| formula | system | method | remark | result |
|---|---|---|---|---|
| Cl-covered GaN(10-10) at a coverage of 6.1 Cl atoms/nm², starting from the clean surface | reaction 1/2 Cl2(g) → Cl(surface), 0.99 nm² surface cell | rev-vdW-DF2//r2SCAN+rVV10 | not checked against measurements; a rebuilt layer, which a real surface needn't reach | mean ΔE_rxn from zero up to this coverage -1.48 eV; mean ΔE_rxn from 4.1 nm⁻² up to this coverage -1.55 eV |
| initially bare Si(111)-(2×2) adatom–rest-atom surface after adsorption of 3.9 HCl per nm² | reaction HCl(g) → HCl(surface, split or whole), 1.53 nm² surface cell | rev-vdW-DF2//r2SCAN+rVV10 | r2SCAN+rVV10 missed its lab check on metals; a rebuilt layer, which a real surface needn't reach | mean ΔE_rxn from zero up to this coverage -2.52 eV; mean ΔE_rxn from 2.0 nm⁻² up to this coverage -2.38 eV |
| initially bare rutile GeO2(110), after replacing 2.8 O per nm² by 2 Br each | reaction O(surface) + Br2(g) → 2 Br(surface) + 1/2 O2(g), 1.07 nm² cell | rev-vdW-DF2//r2SCAN+rVV10 | not checked against measurements; sensitive to the slab's thickness | mean ΔE_rxn from zero up to this coverage 0.60 eV |
| Br adsorbed on clean Rh(111), coverage 4.0 nm⁻² | reaction 1/2 Br2(g) → Br(surface), 0.75 nm² surface cell | rev-vdW-DF2//r2SCAN+rVV10 | r2SCAN+rVV10 missed its lab check; r2SCAN+rVV10's magnetism here may be an artefact | mean ΔE_rxn from zero up to this coverage -2.11 eV; mean ΔE_rxn from 1.3 nm⁻² up to this coverage -2.09 eV |
| 4H-SiC(11-20) with 3.7 I per nm² adsorbed onto the initially bare surface | reaction HI(g) → I(surface) + 1/2 H2(g), 1.07 nm² surface cell | RPBE//r2SCAN+rVV10 | r2SCAN+rVV10 missed its lab check on metals | mean ΔE_rxn from zero up to this coverage -0.91 eV |